{"compound": "MgZn7Se8", "space_group": "F-43m", "system": "zirconium-for-zinc substitution, ordered alloy, Wyckoff position 4b, coordinated by 4 Se at an average distance of 2.47 Å", "method": "HSE06", "remark": "less sure for a partly filled d or f shell; the host's gap may be too narrow", "ε(2+/+) − Ev [eV]": 1.32, "Ec − ε(2+/+) [eV]": 1.18, "ε(+/0) − Ev [eV]": 2.27, "Ec − ε(+/0) [eV]": 0.23}
{"compound": "zinc-blende GaAs", "space_group": "F-43m", "system": "Pd on Ga's site, net spin 2 μB at charge +1 and 3 μB at charge 0", "method": "HSE06", "remark": "the spin is unsure; such values missed their lab check", "emission bandwidth at 0 K for electron capture by a center of charge +1 [eV]": 0.09}
{"compound": "amorphous In-Ga oxide (In:Ga = 1:1)", "system": "O atom (bonded to 1 In and 2 Ga; 2.58 Å from the defect) at an O vacancy holding two H (charge +2; as one H on metal and a hydroxyl; the missing O was bonded to 3 Ga; nearest metals Ga at 1.9 Å, Ga at 2.0 Å, Ga at 2.4 Å, In at 3.3 Å and Ga at 3.3 Å)", "method": "r²SCAN", "remark": "not checked against measurements; a learned potential made the glass; without the cell's charged background, about 0.2 eV higher per unit of positive charge; with the core hole its sign may differ", "initial-state contribution to the O 1s binding energy shift from the average over O atoms in the defect-free film [eV]": 0.63, "O 1s BE shift (initial state only, same atom, defective minus pristine) [eV]": 0.13}
{"compound": "alpha-quartz SiO2", "system": "native oxygen interstitial paired with a zirconium-for-silicon substitution, charge +1, spin 1/2, about C1 symmetry, nucleus: O with 1 O at 1.31 Å and 1 Zr at 2.32 Å, part of the defect and with the most spin", "method": "PBEsol on HSE06 geometries", "¹⁷O Fermi contact term [MHz]": -21.2, "¹⁷O dipolar hyperfine coupling T (A∥ = a_iso + 2T) [MHz]": -98.8, "¹⁷O quadrupolar coupling constant CQ [MHz]": 15.6, "integrated spin magnetization in the atom's Voronoi volume [electrons]": 0.589}
{"compound": "Si(100)(2×1) with 0.5 ML OH and 0.5 ML H paired on each dimer, with OH confined to one side of the row", "system": "Ti atom (bonded to 4 Br, and to O of the surface) of intact adsorbed TiBr4, at a coverage of 0.85/nm²", "method": "r2SCAN on r2SCAN+rVV10 geometries", "remark": "the surface is metastable, as it has a lower form", "Bader atomic charge q(Ti) in the electronic ground state [e]": 1.90}
{"compound": "a free-standing (111) film of 6 cation layers cut from polar orthorhombic (Pca21) ZrO2", "system": "polar axis c, with 1 × (OH⁻ added on the positive face and H⁺ added on the negative face), doped with 1 Al for Zr and 1 interstitial H per 46 Å² cell, dopants in the outermost cation layer at the polarization's positive face", "method": "PBEsol on r2SCAN+rVV10 geometries", "remark": "the same calculation in r2SCAN+rVV10 missed its lab check", "segregation energy E_seg relative to the slab centre (negative = favourable) [eV per Al]": -1.155}
{"compound": "O vacancy next to 2 substitutional N on 2 neighboring O sites, near the interface of amorphous Al2O3 on amorphous InGaZnO4", "system": "depth in a-InGaZnO4 = 6.4 Å, relative to interface 1", "method": "HISS", "remark": "one site in one model; shallow levels aren't counted; a nearby site is lower; a lower state of another sort isn't counted; includes a wider rearrangement of the stack; a more oxidized form may be more stable", "lowest-formation-energy charge state with the Fermi level at the valence band edge of amorphous InGaZnO4 [e]": 6}
{"compound": "SiH2I2 adsorbed on Si-terminated CoSi2(111) precovered with 1.3 iPr-amd per nm²", "system": "1.49 nm² cell, iPr-amd: N,N'-diisopropylacetamidinate", "method": "optB88-vdW//rev-vdW-DF2", "remark": "the same calculation in rev-vdW-DF2 missed its lab check on clean surfaces", "adsorption energy E_ads (negative = bound) [eV]": -0.69}
{"compound": "a-In–Ga–Zn–O with cation ratio In:Ga:Zn = 10:1:1", "system": "O atom (bonded to 3 In and 1 Zn; 3.91 Å from the defect) at interstitial H (charge -1; as H on metal; nearest metals In at 1.9 Å, In at 2.1 Å, Ga at 2.3 Å, Ga at 2.6 Å and In at 2.8 Å)", "method": "LAK on r2SCAN geometries", "remark": "such values missed their lab check; a learned potential made the glass; usually not the lowest form at this charge", "nuclear quadrupole coupling constant C_Q of ¹⁷O [MHz]": -2.45}
{"compound": "HfZrO4", "space_group": "Pc", "system": "silicon-for-hafnium substitution paired with a carbon-for-oxygen substitution, polar orthorhombic phase, Hf and Zr in alternate (001) planes, charge +1, spin 1/2, on the O site with 2 Hf and 1 Zr at a mean 2.11 Å, about C1 symmetry, nucleus: Zr with 7 O at 2.02 to 2.87 Å and 1 C at 2.45 Å, 2.45 Å from the atom with the most spin", "method": "r2SCAN on HSE06 geometries", "remark": "the sign means little, as η is near 1", "⁹¹Zr nuclear quadrupole coupling constant (NQCC) [MHz]": 31.3}
{"compound": "a-In–Ga–Zn–O with cation ratio In:Ga:Zn = 2:3:1", "system": "O atom (bonded to 1 In, 1 Ga and 1 Zn; 3.43 Å from the defect) at an O vacancy (charge +2; the missing O was bonded to 1 In and 2 Ga; nearest metals Ga at 2.4 Å, In at 2.5 Å, Ga at 3.4 Å, In at 3.4 Å and Ga at 3.4 Å)", "method": "LAK on r2SCAN geometries", "remark": "such values missed their lab check; a learned potential made the glass; includes a lasting rearrangement of the glass", "nuclear quadrupole coupling constant C_Q of ¹⁷O [MHz]": 4.33}
{"compound": "O dangling bond (backed by one Hf) with added H near the interface of amorphous HfO2 on monolayer WS2", "system": "depth in a-HfO2 = 2.0 Å, relative to interface 1", "method": "r2SCAN+rVV10", "remark": "one site in one model; this method missed its lab check", "O-H bond length, charge state 0 [Å]": 0.974, "harmonic-approximation O-H stretch wavenumber ν̃ at q = 0 [cm⁻¹]": 3536, "anharmonic O–H stretch-mode frequency at charge state 0 [cm⁻¹]": 3273, "harmonic O–D stretching frequency, charge state 0 [cm⁻¹]": 2574, "anharmonic O-deuterium stretching vibrational frequency in the 0 charge state [cm⁻¹]": 2436}
{"compound": "amorphous indium-gallium oxide (1:2 In:Ga)", "system": "O atom (neighbours Ga at 1.82 Å (which has 3 O), Ga at 1.89 Å (5 O), In at 2.10 Å (6 O); 2.7 Å from the defect) at an O vacancy (charge 0; the missing O was bonded to 3 Ga; nearest metals Ga at 1.4 Å, Ga at 1.6 Å, Ga at 2.3 Å, In at 3.2 Å and In at 3.7 Å), 1 eV broadening, energies calibrated against the measured ZnO peak", "method": "r2SCAN with half a core hole", "remark": "not checked against measurements; a learned potential made the glass; includes a lasting rearrangement of the glass", "cross-section at the top of the only O K-edge NEXAFS peak [Mb]": 1.25}
{"compound": "an extra O atom in amorphous Mo36Si18N46", "system": "mean over cells, without zero-point energy", "method": "RPBE on rescaled r2SCAN geometries", "remark": "not checked against measurements; the glass itself settled at a saddle, which makes this unsure; for H in metallic glasses such barriers are mostly above the measured ones; a learned potential made the glass", "per-atom permeation barrier with respect to gaseous triplet O2 [eV]": 0.09}
{"compound": "O interstitial near the o-Hf0.5Zr0.5O2(100)/a-SiO2 interface", "system": "3.0 Å into the orthorhombic Hf0.5Zr0.5O2 from interface 2, bonded to 1 Hf + 2 Zr at charge +1, bonded to 1 Hf + 2 Zr at charge -2", "method": "HSE06", "remark": "one site in one model; the defect moves or rebonds away from this site; its depth differs with its charge; this method missed its lab check", "(0/-2) charge transition level above the VBM of orthorhombic Hf0.5Zr0.5O2 [eV]": 2.41, "depth of the (0/-2) trap level below the conduction band edge of orthorhombic Hf0.5Zr0.5O2 [eV]": 3.16, "thermodynamic transition level ε(0/-2) relative to the valence band maximum of amorphous SiO2 [eV]": 2.80, "E_CBM(a-SiO2) − ε(0/-2) [eV]": 4.67}
{"compound": "Mo", "space_group": "Im-3m", "system": "ordered substitutional alloy with V occupying 1/16 of the Mo sites, neutral Mo15V supercell, space group Pm-3m, uniaxial tension along [100], transverse stresses relaxed", "method": "r²SCAN", "interatomic distance for the most elongated Mo–Mo neighbor pair under 0% tensile strain [Å]": 3.156, "interatomic distance for the most elongated Mo–Mo neighbor pair under 1% tensile strain [Å]": 3.188, "interatomic distance for the most elongated Mo–Mo neighbor pair under 2.5% tensile strain [Å]": 3.235, "interatomic distance for the most elongated Mo–Mo neighbor pair under 5% tensile strain [Å]": 3.315, "interatomic distance for the most elongated Mo–Mo neighbor pair under 7.5% tensile strain [Å]": 3.396, "interatomic distance for the most elongated Mo–Mo neighbor pair under 10% tensile strain [Å]": 3.482}
{"compound": "initially clean Al(110) with 6.7 Cl atoms added per nm²", "system": "recoil ejection of Al from the surface, kick along the outward normal to Al, 7 Al-Al and 2 Al-Cl bonds to the surface, 2.08 Å below the highest atom, 0.90 nm² cell at 0 K", "method": "r2SCAN molecular dynamics", "remark": "not checked against measurements", "estimated outward kinetic energy Ek retained by AlCl2 after ejection by a recoil of 8.192 eV [eV]": 0.06}
{"compound": "sinoite (Si2N2O)", "system": "carbon-for-nitrogen substitution paired with a carbon-for-nitrogen substitution, charge -1, spin 1/2, about C1 symmetry, nucleus: Si with 1 O at 1.64 Å, 2 N at 1.72 to 1.73 Å and 1 C at 1.79 Å, 1.79 Å from the atom with the most spin", "method": "PBEsol on HSE06 geometries", "integrated spin magnetization in the atom's Voronoi volume [electrons]": 0.020}
{"compound": "thermal ALD of MoSi2 on Mo/Si-terminated tetragonal MoSi2(110) from Mo(N(CH3)2)4, then SiH4", "system": "doses: 10 Pa for 2 s then 100 Pa for 10 s, with 5 s purges", "method": "a mean-field microkinetic model on r2SCAN+rVV10//rev-vdW-DF2 (worse than guessing on published processes)", "remark": "this model missed its lab check; growth from the precursor alone may be false; the model has no sink for the precursor's carbon, so any that stays limits growth; saturation is unsure, as dense layers rebuild the surface; no growth of MoSi2, with solid C favoured; that may be false, as this functional puts deposition too far uphill; the precursor alone deposits more if its residues can form a compound", "net number of Mo atoms deposited per unit area per cycle at 400 °C [atoms/nm²]": 0.041, "net number of Si atoms deposited per unit area per cycle at 400 °C [atoms/nm²]": 0.082}
{"compound": "TiSi2", "space_group": "Cmcm", "system": "yttrium diffusion by exchange with a vacancy, replacing titanium, paired with a titanium vacancy, with a < c < b", "method": "r²SCAN", "remark": "not checked against measurements; an upper bound; activation energies built on it missed their lab check", "activation energy for migration within the (010) plane [eV]": 5.64, "upper bound on the migration barrier for three-dimensional diffusion [eV]": 6.54, "highest saddle-point energy for solute jumps, relative to the most stable solute–vacancy pair [eV]": 4.87}
{"compound": "first transition state in the aqueous oxidation of the Si-Si bond of Si(OH)-Si at a corner of a ten-atom cage cut from silicon and capped with H, as on a (111) face (a cluster model of silicon) by H2O2 with NH3", "system": "3 further explicit waters, etchant at 1 mol/L, its parts already together, multistep oxidation; at this point: Si-O forms", "method": "ωB97M-V/SMD//B3LYP-D4", "Si–Si(leaving group) Wiberg bond index": 0.88, "central Si atomic charge (IAO) [e]": 0.63, "leaving-silicon IAO charge [e]": 0.14, "bond order (Wiberg) of the nascent Si–O bond": 0.14}
{"compound": "TiAl", "space_group": "P4/mmm", "system": "L1_0, uniaxial tensile stress along [101] with the remaining stress components relaxed to zero", "method": "r²SCAN", "remark": "run without spin, though a magnetic state lies lower at the highest stress", "transverse strain ε⊥ orthogonal to [010] and the load under an applied tensile strain of 13.8% [%]": 2.0, "transverse strain ε⊥ orthogonal to [010] and the load under an applied tensile strain of 15% [%]": 2.2, "transverse strain ε⊥ orthogonal to [010] and the load under an applied tensile strain of 17.5% [%]": 3.0}
{"compound": "SrF2 (111)", "system": "ligand transfer F* + Hacac → acac* + HF, which hands acac to a top Sr atom (originally bonded to 7 F), A = 1.29 nm² per surface cell", "method": "HSE06-D3(BJ)//r2SCAN+rVV10", "remark": "not checked against measurements", "adsorption energy before reaction (negative if bound) [eV]": -0.93, "ΔE (separated reactants → separated products) [eV]": 0.32, "reaction energy from the separated reactants to the adsorbed products, before desorption [eV]": -0.11, "energy of the desorbed gaseous product relative to its adsorbed state [eV]": 0.43}
{"compound": "wurtzite Al0.75Sc0.25N co-doped with 4.17% C and 4.17% O on the anion sublattice", "system": "zero pressure, single Al36Sc12C2N44O2 SQS realization, lowest switching path found with all atoms free to move independently, 48 f.u.", "method": "r2SCAN+rVV10", "remark": "not checked against measurements", "energy barrier to polarisation reversal, ΔEb [meV per formula unit]": 63.6}